With RPBE//r²SCAN+rVV10, we obtain for bis(cyclopentadienyl)dihydridomolybdenum adsorbed on pristine Ru(0001) (in-plane cell area 1.01 nm²) (remark: not checked against measurements; crowded by its periodic images; the adsorbed molecule has a nearly broken bond) an adsorption energy for molecular (undissociated) adsorption, negative if favorable of -1.32 eV.
Calculations on H2O adsorbed on a full inhibitor layer of bis(dimethylamino)dimethylsilane (bound by SiMe2(NMe2)2 + H* → SiC4H12N* + C2H7N; 1.7 per nm²) on amorphous HfO2 with 6.7 OH per nm² (1.19 nm² cell) with HSE06-D3(BJ)//r²SCAN+rVV10 (remark: r2SCAN+rVV10 missed its lab check on layers' densities and losses; one patch of a glass that a learned potential made) yield an adsorption energy for molecular (undissociated) adsorption, negative if favorable of -0.60 eV.
Calculations on tricarbonyl(trimethylenemethane)ruthenium adsorbed on a full inhibitor layer of HCOOH (bound by HCOOH + OH* → CHO2* + H2O; 1.4 per nm²) on methyl-functionalized amorphous SiO2 (model of SiOCH) with 2.8 Si-CH3/nm² and 1.4 OH/nm² (in-plane cell area 1.45 nm²) with r²SCAN+rVV10 (remark: not checked against measurements; one patch of a glass that a learned potential made; the slab may have a lower form) yield an adsorption energy for molecular (undissociated) adsorption, negative if favorable of -0.52 eV.
With rev-vdW-DF2//r²SCAN+rVV10, we obtain for tetrakis(dimethylamido)hafnium adsorbed on a full inhibitor layer of 1,2-ethanedithiol (bound by ethanedithiol → C2H4* + 2 S* + H2; 2.0 per nm²) on bare W(110) (1.48 nm² cell) (remark: not checked against measurements; the inhibitors move aside, over an unknown barrier) an adsorption energy for molecular (undissociated) adsorption, negative if favorable of -0.85 eV.
With rev-vdW-DF2//r²SCAN+rVV10, we obtain for tricarbonyl(1,3-cyclohexadiene)ruthenium adsorbed on a full inhibitor layer of butylphosphonic acid (bound by BuPO3H2 → PC4H10O3* + ½ H2; 5.6 per nm²), less one molecule per cell, on clean (100) surface of TiN (in-plane cell area 1.78 nm²) (remark: not checked against measurements) an adsorption energy for molecular (undissociated) adsorption, negative if favorable of -0.47 eV.
Calculations on MoF6 adsorbed on (0001) surface of β-Si3N4 with 6.0 OH and 6.0 NH groups per square nanometre (in-plane cell area 1.50 nm²) with optB88-vdW//r²SCAN+rVV10 (remark: not checked against measurements; includes a surface proton's move; the slab has a lower form) yield an adsorption energy for molecular (undissociated) adsorption, negative if favorable of -0.68 eV.
With r²SCAN+rVV10, we obtain for dichlorobis(cyclopentadienyl)hafnium adsorbed on a-MoO3 with 4.1 OH/nm² (Mo native oxide model) (in-plane cell area 1.46 nm²) (remark: not checked against measurements; one patch of a glass that a learned potential made) an adsorption energy for molecular (undissociated) adsorption, negative if favorable of -1.03 eV.
With rev-vdW-DF2//r²SCAN+rVV10, we obtain for H2 adsorbed on a full inhibitor layer of chlorotrimethylsilane (bound by SiMe3Cl → SiC3H9* + Cl*; 2.0 per nm²) on pristine Mo(110) (in-plane cell area 1.54 nm²) (remark: r2SCAN+rVV10 missed its lab check on layers' densities and losses) an adsorption energy for molecular (undissociated) adsorption, negative if favorable of -0.08 eV.